DFT results

ScNiGe (space group Pnma); PET-OMat-S (machine-learned potential); volume per atom 16 Å³/atom
Cl3 Li1 Zn1 (space group #36); r2SCAN+D3(BJ); volume per atom 21 Å³/atom
ordered In₀.₅Al₀.₅P₀.₇₅Sb₀.₂₅ (space group #8); DFT (PBEsol); volume per atom 25 Å³/atom
Ge1 Hf1 (space group #63); MACE-MPA-0 (machine-learned potential); volume per atom 18 Å³/atom
Be1 Ge1 Li1 Na1 Se4 (space group #82); HSE03; volume per atom 23 Å³/atom
Ru4 V1 Zr5 (space group #123); DFT (PBEsol) (remark: not the ground state; doubtful); volume per atom 17 Å³/atom
La2Rh2In (space group Cmce); DFT (r2SCAN); volume per atom 24 Å³/atom
Ag3 La1 Zn2 (space group #194); DFT (PBEsol); volume per atom 20 Å³/atom
V2PdAg (space group C2/m); MACE-MPA-0 (machine-learned potential); volume per atom 15 Å³/atom
Ge1 Ni1 Zr1 (space group #129); PET-OMat-S (machine-learned potential); volume per atom 16 Å³/atom
Co2Pt5Ni3 (space group C2/m); EAM (force field); volume per atom 13 Å³/atom
In2 Ni1 Te4 (space group #5); DFT (r2SCAN); volume per atom 32 Å³/atom